- O-deficient site (V_O) with added H close to the a-Al2O3/a-InGaZnO4 interface, a-Al2O3 side of interface 1, d = 1.2 Å: HISS (remark: one site in one model; the defect moves or rebonds away from this site; a lower structure may be missing; the passivant doesn't stay bonded at the defect; includes a wider rearrangement of the stack; its depth differs with its charge; not checked against measurements) ΔE_pass relative to H2 molecules, EF at mid-gap of a-InGaZnO4 (negative = exothermic) -1.91 eV
- amorphous In-Ga oxide (In:Ga = 1:5), O atom (bonded to 3 Ga; 3.37 Å from the defect) at an O vacancy (charge 0; the missing O was bonded to 3 Ga; nearest metals Ga at 1.5 Å, Ga at 2.0 Å, Ga at 2.1 Å, In at 3.5 Å and Ga at 3.7 Å): LAK on r²SCAN geometries (remark: such values missed their lab check; a learned potential made the glass) ¹⁷O NMR quadrupolar coupling parameter C_Q 5.89 MHz
- cleavage of SiH3Cl* into SiH3* and Cl* on CoSi(100) with Co/Si termination and 1.9 preadsorbed Cp per nm², supercell area of 1.56 nm²: harmonic transition-state theory on optB88-vdW//rev-vdW-DF2 (remark: the same calculation in rev-vdW-DF2 missed its lab check on clean surfaces' barriers; the barrier may be too high, as the path starts above the reactants' lowest state) log10 of the reverse reaction rate per site in s⁻¹ at unit coverages and 300 °C 7.2, base-10 logarithm of the reaction probability per incident gas molecule at 300 °C, if not blocked by the layer 0.0
- gas-phase abstraction Ti(N(CH3)2)2Cl2 + Cl → Ti(CH3NCH2)(N(CH3)2)Cl2 + HCl: collision theory for hard spheres 5 Å across (remark: not checked against measurements; no saddle was found, and the real rate may be far lower) log10 k∞ at 100 °C (upper limit, k∞ in cm³ molecule⁻¹ s⁻¹) -9.4, log10 k∞ at 200 °C (upper limit, k∞ in cm³ molecule⁻¹ s⁻¹) -9.3, log10 k∞ at 300 °C (upper limit, k∞ in cm³ molecule⁻¹ s⁻¹) -9.3, log10 k∞ at 400 °C (upper limit, k∞ in cm³ molecule⁻¹ s⁻¹) -9.3
- reaction 1/3 [CuI]3(g) + SiH(CH3)3(g) → Cu(s) + SiI(CH3)3(g) + 1/2 H2(g): ωB97M(2) with measured sublimation enthalpies (remark: the same calculation in ωB97M-V missed its lab check) heat of reaction at 298 K (ΔH) -0.37 eV
- freestanding Ga2O3 membrane with (010) faces and 10 cation layers, taken from the β polymorph (C2/m), atomic oxygen chemisorbed as peroxide, 3 per side in each 69 Å² surface cell, axes of the 12.2 × 3.0 × 5.8 Å cell: r²SCAN+rVV10 (remark: not checked against measurements; rough) ΔE(S→T) 3.3 eV
- (2×1) O/W(110) surface (1/2 ML O in 3-fold hollows) with an additional 10.6 adsorbed Cl per nm², 1.13 nm² supercell: r²SCAN+rVV10 (remark: a rebuilt layer, which a real surface needn't reach) mean net atomic charge (Bader) of added Cl with 1 W neighbours -0.48 e, d_Cl-W (avg.), added Cl bound to 1 W 2.318 Å
- gaseous CrO2(OiPr)2, name: diisopropoxodioxochromium: ωB97X-D3(BJ) E_ZPE 5.610 eV
- chlorine-covered germanium (001) 2×1 surface, reaction SiH2Cl2(g) + Cl* → H* + SiHCl3(g) (exchange with a surface group; the two bonds swap partners) at a surface Ge atom, 2.56 nm² supercell: rev-vdW-DF2//r²SCAN+rVV10 (remark: not checked against measurements) transition-state energy relative to the adsorbed state 1.25 eV, ETS relative to separated reactants 1.03 eV, reverse activation energy from the adsorbed products 1.35 eV, overall activation energy, largest rise from any state to a later one, with desorption included 1.25 eV
- Mo(110) with no preadsorbed species, band of the C-H stretch of CH3 bonded to Mo and Si (the highest in wavenumber of 3 such; 2 modes per cell) at the reacting site before the step F* + SiMe3* → SiMe3F (earlier: SiMe3F dissociates at its bond to F), 1.1 nm² surface cell: rev-vdW-DF2 (remark: not checked against measurements) IIR per cell (E ⊥ surface) 6.8 km/mol
- diamond cubic silicon, complex of F at an interstitial site and substitutional Pt, spin-polarized, total moment 1 μB at charge state 0 and 0 μB at charge state -1, not the lowest-energy structure but a metastable one at charge state 0: DD-r²SCAN (remark: such values missed their lab check) lattice relaxation energy in charge state 0, starting from the relaxed structure of charge state -1 0.12 eV, Huang-Rhys parameter for charge state 0, from the relaxed geometry of charge state -1 6.8, 1D effective phonon energy ħΩ, charge 0, 0/-1 CCD 17 meV, lattice relaxation energy in charge state -1, starting from the relaxed structure of charge state 0 0.13 eV, Huang-Rhys parameter for charge state -1, from the relaxed geometry of charge state 0 7.4, 1D effective phonon energy ħΩ, charge -1, 0/-1 CCD 18 meV
- hafnium dioxide (HfO2) (space group Pca21), complex of H at an interstitial site and a F substitutional on O, q = -1, S = 1/2, 3-fold coordinated O site with a mean Hf–O distance of 2.10 Å, approximate C1 symmetry: DD-PBE0 on HSE06 geometries (remark: this charge is never the stable one; the electron may be partly the host's own) total fluorine spin population 0.04 electrons, total hydrogen spin population 0.09 electrons, total hafnium spin population 0.58 electrons, total oxygen spin population 0.30 electrons
- Zn impurity at the Σ9 (114)[1-10] symmetric tilt grain boundary in face-centered cubic Rh, solute on the roomiest Rh site, 1.23 nm² of boundary per solute atom: DFT (r2SCAN) (remark: this method missed its lab check) energy of the segregated solute minus that of the solute on a substitutional site in bulk Rh -0.28 eV
- (100) surface of Si0.5Ge0.5 in the 2×1 reconstruction with one H at each end of every dimer, etch step (*Ge)2(*GeH)SiH + H2O2(g) → (*Ge)(*GeH)SiH(OH) + *Ge(OH) (H2O2 breaking the Si-Ge back bond), Si center, neighbors before reaction H (1.49 Å), Ge (2.38 Å), Ge (2.39 Å) and Ge (2.45 Å), scission of the 2.39 Å bond, 1.22 nm² cell: r²SCAN+rVV10 (remark: one random arrangement of the alloy) interatomic distance between the newly bonded Si and O atoms in the product 1.68 Å, interatomic distance between the newly bonded Ge and O atoms in the product 1.91 Å
- tetragonal P4mm PbTiO3 (001) grown on a SrO-terminated SrRuO3(001) bottom electrode and capped with a Pd(001) top electrode, in short circuit, 17 cation planes thick, ending in TiO2, cubic perovskite SrRuO3 and fcc Pd strained to fit the film, abrupt single-domain model, at the top electrode: PBEsol on r²SCAN+rVV10 geometries (remark: the same calculation in r2SCAN+rVV10 missed its lab check; sensitive to spin; a band edge is near the Fermi level in r2SCAN+rVV10, so carriers may spill into the film; carriers spilled into the film in r2SCAN+rVV10, so barriers and fields reflect a pinned band edge, not the interface; includes any change in the interface's bonding) change in electron barrier height on polarisation reversal (pointing away from the electrode minus towards it) 0.84 eV
- 4H-silicon carbide, complex of an O substitutional on C and a N substitutional on C, hh configuration (hexagonal C site + hexagonal C site), total magnetic moment 0 μB for q = +3 and 1 μB for q = +2: hybrid DFT (HSE06) (remark: the pair isn't bound at some charges; such energies were too low in their lab check) vertical PL energy, conduction band electron captured by the defect at q = +3 1.02 eV, vertical absorption energy for exciting an electron from the defect at charge +2 to the conduction band 2.63 eV, vertical optical emission energy, defect to valence band, charge +2 before capture 0.51 eV, vertical photoionisation energy for hole release from charge state +3 2.12 eV